First-principles data

[rVV10] RuSeTe in P213 (remark: doubtful: it includes the strain energy of another functional's geometry): formation energy from the elements = -0.25 eV/atom
[MS-PBEl] Ca2Ag4SnGe3 in Amm2 (remark: doubtful: it includes the strain energy of another functional's geometry): formation energy from the elements = -0.35 eV/atom